| compound | system | method | internuclear distance of the scissile Hf–O bond to the leaving group [Å] | magnitude of the unstable-mode frequency [cm⁻¹] |
|---|---|---|---|---|
| second transition state in the aqueous cleavage of the Hf-O bond of Hf(OH)3-OZr(OH)3 (a cluster model of doped or mixed HfO2) by F⁻ | 3 further explicit waters, etchant at 1 mol/L, a path on which the metal first binds the new group; at this point: Hf-O breaks | B3LYP-D4/C-PCM | 3.140 | 74 |